First-principles data

Crystal	Space group	System	Method	Remark	Result
chromium antimony triselenide (CrSbSe₃)	Pnma, #62	-	r2SCAN+rVV10	-	average on-site force constant of Cr 164 N/m; average on-site force constant of Sb 106 N/m; average on-site force constant of Se 115 N/m
AgCu₂NbSe₄	P4̄2m, #111	electrons as charge carriers	HSE06+SOC	-	Seebeck coefficient at 300 K and a carrier concentration of 1e+18 cm⁻³ -503 μV K⁻¹; Seebeck coefficient at 300 K and a carrier concentration of 1e+19 cm⁻³ -307 μV K⁻¹; Seebeck coefficient at 300 K and a carrier concentration of 1e+20 cm⁻³ -134 μV K⁻¹; Seebeck coefficient at 300 K and a carrier concentration of 1e+21 cm⁻³ -71 μV K⁻¹
alpha-gallium phosphate	-	-	r²SCAN	-	1D u_rms(Ga) at 298 K 0.088 Å; 1D u_rms(P) at 298 K 0.085 Å; 1D u_rms(O) at 298 K 0.114 Å
GaHRaSi	P3m1, #156	-	r²SCAN	-	Fröhlich binding energy for holes 18 meV; Fröhlich binding energy for electrons 14 meV
Zn2PdO4	Imma	-	r2SCAN+SOC	The undoped crystal's own electrons and holes change the coefficient by 10 μV/K or more up to 10¹⁸ per cm³ at 300 K, up to 10²⁰ at 600 K and up to 10²⁰ at 900 K, and the second set's often at heavier doping and lower temperature too. Those values, of which some even have their sign reversed, hang on the gap, and on giving electrons and holes the same relaxation time. r2SCAN usually makes a gap too narrow. HSE06 gives these bands a gap of 1.53 eV	intrinsic Seebeck coefficient along the a axis at 300 K -97 μV K⁻¹; intrinsic Seebeck coefficient along the a axis at 600 K -50 μV K⁻¹; intrinsic Seebeck coefficient along the a axis at 900 K -34 μV K⁻¹; intrinsic Seebeck coefficient along the b axis at 300 K -393 μV K⁻¹; intrinsic Seebeck coefficient along the b axis at 600 K -315 μV K⁻¹; intrinsic Seebeck coefficient along the b axis at 900 K -269 μV K⁻¹
LiAsF₆·H₂O	Imma, #74	-	r²SCAN	-	cv at 298 K 0.891 J/g·K
zinc gallium selenide (ZnGa₂Se₄)	P4̄2m, #111	electrons as charge carriers	HSE06+SOC	-	(S²σ/τ)_max at T = 300 K 3.4 ×10¹⁰ W/(m K² s); (S²σ/τ)_max at T = 600 K 13 ×10¹⁰ W/(m K² s); (S²σ/τ)_max at T = 900 K 26 ×10¹⁰ W/(m K² s)
CuCrF6	R-3	-	r2SCAN+U	-	1D u_rms(Cu) at 298 K 0.074 Å; 1D u_rms(Cr) at 298 K 0.072 Å; 1D u_rms(F) at 298 K 0.098 Å
ordered AgGa₀.₅Al₀.₅O₂	P3̄m1, #164	positive charge carriers (holes)	HSE06+SOC	-	(S²σ/τ)_max at T = 300 K 49 ×10¹⁰ W/(m K² s); (S²σ/τ)_max at T = 600 K 81 ×10¹⁰ W/(m K² s); (S²σ/τ)_max at T = 900 K 110 ×10¹⁰ W/(m K² s)
Li₂NbO₃	C2/m, #12	-	r²SCAN	-	electron Fröhlich coupling constant 3.08; electron polaron binding energy Ep 223 meV; electron effective mass including polaronic renormalisation 4.0 mₑ; hole–LO-phonon Fröhlich coupling αh 3.48; hole polaron binding energy 257 meV; polaronic hole mass 5.3 mₑ
Cs2CoO3	Cmce	at 300 K	r2SCAN+U	-	lattice thermal conductivity along the a axis 1.7 W/(m·K); LTC along the b-axis 0.71 W/(m·K); lattice thermal conductivity κl in the c direction 0.81 W/(m·K)
ordered Hg₀.₂₅Zn₀.₇₅S	Pmn2₁, #31	electrons as charge carriers	HSE06+SOC	-	Seebeck coefficient at 600 K and a carrier concentration of 1e+18 cm⁻³ -372 μV K⁻¹; Seebeck coefficient at 600 K and a carrier concentration of 1e+19 cm⁻³ -186 μV K⁻¹; Seebeck coefficient at 600 K and a carrier concentration of 1e+20 cm⁻³ -59 μV K⁻¹
Bi₄In₂S₉	P3̄c1, #165	positive charge carriers (holes)	HSE06+SOC	-	Seebeck coefficient at 600 K and a carrier concentration of 1e+18 cm⁻³ 530 μV K⁻¹; Seebeck coefficient at 600 K and a carrier concentration of 1e+19 cm⁻³ 334 μV K⁻¹; Seebeck coefficient at 600 K and a carrier concentration of 1e+20 cm⁻³ 153 μV K⁻¹; Seebeck coefficient at 600 K and a carrier concentration of 1e+21 cm⁻³ 42 μV K⁻¹
chromium diphosphide (CrP₂)	C2/m, #12	positive charge carriers (holes)	HSE06+SOC	-	Seebeck coefficient at 600 K and a carrier concentration of 1e+18 cm⁻³ 25 μV K⁻¹; Seebeck coefficient at 600 K and a carrier concentration of 1e+19 cm⁻³ 25 μV K⁻¹; Seebeck coefficient at 600 K and a carrier concentration of 1e+20 cm⁻³ 26 μV K⁻¹; Seebeck coefficient at 600 K and a carrier concentration of 1e+21 cm⁻³ 24 μV K⁻¹
1T-zirconium disulfide	P3̄m1, #164	positive charge carriers (holes)	r2SCAN+SOC	The undoped crystal's own electrons and holes change the coefficient by 10 μV/K or more up to 10¹⁸ per cm³ at 900 K, and the second set's often at heavier doping and lower temperature too. Those values hang on the gap, and on giving electrons and holes the same relaxation time. r2SCAN usually makes a gap too narrow. HSE06 gives these bands a gap of 1.66 eV	(S²σ/τ)_max at T = 300 K 12 ×10¹⁰ W/(m K² s); (S²σ/τ)_max at T = 600 K 26 ×10¹⁰ W/(m K² s); (S²σ/τ)_max at T = 900 K 53 ×10¹⁰ W/(m K² s)
Ag₂Se₃Si	Cmc2₁, #36	-	r2SCAN+SOC	The undoped crystal's own electrons and holes change the coefficient by 10 μV/K or more up to 10¹⁸ per cm³ at 900 K, and the second set's often at heavier doping and lower temperature too. Those values hang on the gap, and on giving electrons and holes the same relaxation time. r2SCAN usually makes a gap too narrow. HSE06 gives these bands a gap of 1.47 eV	intrinsic Seebeck coefficient at 600 K -524 μV K⁻¹; intrinsic Seebeck coefficient at 900 K -354 μV K⁻¹
Sn2S3	P21/m	-	r2SCAN+SOC	The undoped crystal's own electrons and holes change the coefficient by 10 μV/K or more up to 10¹⁸ per cm³ at 600 K and up to 10¹⁹ at 900 K, and the second set's often at heavier doping and lower temperature too. Those values, of which some even have their sign reversed, hang on the gap, and on giving electrons and holes the same relaxation time. r2SCAN usually makes a gap too narrow. HSE06 gives these bands a gap of 0.95 eV	ni(300 K) 3.5e+14 per cm³; ni(600 K) 2.9e+17 per cm³; ni(900 K) 4.2e+18 per cm³
AgHoSn	P6₃mc, #186	electrons as charge carriers	r2SCAN+SOC	The undoped crystal's own electrons and holes change the coefficient by 10 μV/K or more up to 10²¹ per cm³ at 300 K, up to 10²¹ at 600 K and up to 10²¹ at 900 K, and the second set's often at heavier doping and lower temperature too. Those values hang on the overlap, and on giving electrons and holes the same relaxation time. r2SCAN can close a real gap. In the DFT code and without spin-orbit coupling, HSE06 gives these bands no gap	Seebeck coefficient at 600 K and a carrier concentration of 1e+18 cm⁻³ -25 μV K⁻¹; Seebeck coefficient at 600 K and a carrier concentration of 1e+19 cm⁻³ -25 μV K⁻¹; Seebeck coefficient at 600 K and a carrier concentration of 1e+20 cm⁻³ -25 μV K⁻¹; Seebeck coefficient at 600 K and a carrier concentration of 1e+21 cm⁻³ -26 μV K⁻¹
CaSc2Se4	P2/m	-	r2SCAN+SOC	The undoped crystal's own electrons and holes change the coefficient by 10 μV/K or more up to 10¹⁸ per cm³ at 900 K, and the second set's often at heavier doping and lower temperature too. Those values hang on the gap, and on giving electrons and holes the same relaxation time. r2SCAN usually makes a gap too narrow. HSE06 gives these bands a gap of 1.42 eV	undoped Seebeck coefficient at 600 K in the density-of-states scattering model 231 μV K⁻¹; undoped Seebeck coefficient at 900 K in the density-of-states scattering model 99 μV K⁻¹
GaTe₃Y	Ama2, #40	-	HSE06+SOC	-	σa/τ (undoped, 600 K) 0.0018 ×10¹⁸ per Ω m s; σa/τ (undoped, 900 K) 0.048 ×10¹⁸ per Ω m s; relaxation-time-normalized electrical conductivity of the undoped crystal parallel to the b axis at 600 K 0.00032 ×10¹⁸ per Ω m s; relaxation-time-normalized electrical conductivity of the undoped crystal parallel to the b axis at 900 K 0.0074 ×10¹⁸ per Ω m s; σc/τ (undoped, 600 K) 0.00068 ×10¹⁸ per Ω m s; σc/τ (undoped, 900 K) 0.021 ×10¹⁸ per Ω m s
Mg2HfZrN4	P2/m	-	r²SCAN	without LO-TO splitting	highest Γ-point phonon frequency 664 1/cm
La₂NaO₆Os	P2₁/c, #14	300 K	r²SCAN	-	wavenumber below which modes carry 50% of the heat in a polycrystal with 100 nm grains 56 1/cm; wavenumber below which modes carry 90% of the heat in a polycrystal with 100 nm grains 145 1/cm
Ca2SnO4	Imma	-	r²SCAN	-	ν of the strongest IR band 338 1/cm; integrated intensity of the strongest infrared absorption band 712 km/mol; total infrared intensity 4432 km/mol; wavenumber of the highest-lying longitudinal polar phonon 679 1/cm
LaO₉Ta₃	P2₁/m, #11	-	r²SCAN	-	E_form -3.3 eV per atom
orthorhombic gallium(III) selenide	-	300 K	r2SCAN+rVV10	-	grain-interior phonon thermal conductivity parallel to a at 100 nm grain size 7.8 W/(m·K); lattice thermal conductivity along the b axis within a single 100 nm grain 3.2 W/(m·K); lattice thermal conductivity along the c axis within a single 100 nm grain 2.8 W/(m·K)
C₂Ga₂TiV₃	P3m1, #156	-	r²SCAN	-	intraband plasma frequency Ωp 3.0 eV; vF,rms 0.31 ×10⁶ m/s; logarithmic moment ωln of the Eliashberg function 30 meV; coupling-weighted RMS phonon energy 40 meV; EPC constant λ × second moment of the phonon energy ⟨ω²⟩ 410 meV²; phonon energy at 50% of the integrated e-ph coupling strength λ 32 meV
RbDy(SO4)2	Pnna	at 300 K	r²SCAN	-	lattice contribution to the thermal conductivity 1.8 W/(m·K); lattice thermal conductivity without isotope scattering 1.8 W/(m·K); lattice thermal conductivity including grain-boundary scattering (100 nm grains) 1.5 W/(m·K); lattice thermal diffusivity 0.89 mm²/s; isochoric volumetric heat capacity 2.01 MJ/(m³ K); heat-capacity-weighted mean anharmonic linewidth relative to frequency (%) 2.2
ordered Mg₀.₂₅Hg₀.₂₅Zn₀.₅Se	I4̄2m, #121	-	r2SCAN and r2SCAN+rVV10	signs depend on the cell's orientation	electro-optic coefficient r63 -5.25 pm/V; electro-optic coefficient r41 -4.69 pm/V
O₈PdS₂	C2/m, #12	-	r2SCAN+SOC	The undoped crystal's own electrons and holes change the coefficient by 10 μV/K or more up to 10¹⁸ per cm³ at 900 K, and the second set's often at heavier doping and lower temperature too. Those values hang on the gap, and on giving electrons and holes the same relaxation time. r2SCAN usually makes a gap too narrow. HSE06 gives these bands a gap of 2.83 eV; The holes are so heavy that they may hop rather than move in bands, which the calculation assumes	ni(900 K) 8.3e+16 per cm³
AsBiN	Cm, #8	-	r2SCAN+rVV10	-	upper limit on the depth of the polar energy well -7.8 meV atom⁻¹; energy difference ΔE (non-polar reference minus polar structure) -7.8 meV atom⁻¹
half-Heusler BiCoZr	-	-	r²SCAN	-	1D u_rms(Zr) at 298 K 0.067 Å; 1D u_rms(Co) at 298 K 0.069 Å; 1D u_rms(Bi) at 298 K 0.066 Å
Ba5Sb2O2	P4/mmm	at 300 K	r2SCAN+rVV10	-	median mean free path of heat-carrying phonons 5.4 nm; median heat-carrier speed 1.8 km/s; median lifetime of the phonons responsible for heat conduction 4.1 ps